DFT results

FeCo3Ga2 (P4/mmm) | DFT-PBEsol (remark: without LO-TO splitting) | highest Γ-point phonon frequency 290 cm-1
SrRh2Ga2 (I4/mmm) | DFT-PBEsol (remark: without LO-TO splitting) | highest Γ-point phonon frequency 257 cm-1